Simulation summary

Crystal  Symmetry  System  Functional  Remark  Electron affinity [eV]  lab value
AlBN2  P3m1  (11-20) slab, 8.6 Å slab  optB86b-vdW  -  2.73  -
c-BN  -  (110) slab, 12.8 Å slab  DFT-r2SCAN  -  3.83  BN (cubic, F-43m): electron affinity = -0.3 eV
CaZrS3  Pnma  (010) surface, 7.4 Å film  r2SCAN+D3(BJ)  -  4.01  -
Al3Ga2InTe6  -  two-dimensional structure  DFT-r2SCAN  doubtful  3.23  -
ordered Mg0.5Zn0.5O  P3m1  (11-20) slab, 6.6 Å slab  revPBE  -  3.35  -
HgCd2MgSe4  Cm  (010) slab, 10.7 Å slab  WC  -  4.45  -
ordered InSe0.5S0.5  P6_3mc  two-dimensional structure, 1L nanosheet  rVV10  doubtful  5.00  -
GaInSeTe  R3m  two-dimensional structure, 3 monolayers  PBE+D3  doubtful  3.78  -
In4O3Te3  Cm  (010) slab, 6.3 Å slab  DFT-r2SCAN  -  4.71  -
Pb5S3SeTe  R3m  (11-20) slab, 8.6 Å slab  DFT-PBEsol  -  3.55  -
Ga2Al4Se3S3  -  two-dimensional structure  DFT-PBE  -  3.87  -
Sc3C2F  P-3m1  (11-20) surface, 6.6 Å film  DFT-HSE06  -  2.11  -
WTeSe  -  two-dimensional structure  DFT-PBE  doubtful  4.52  -
K4ZnAs2  R-3m  (11-20) surface, 14.2 Å film  RPBE  -  2.30  -
Bi2O2Se  I4/mmm  (101) surface, 11.2 Å film  DFT (LDA)  -  3.67  -
KCNS  Pbcm  (010) slab, 6.6 Å slab  DFT-r2SCAN  -  1.51  -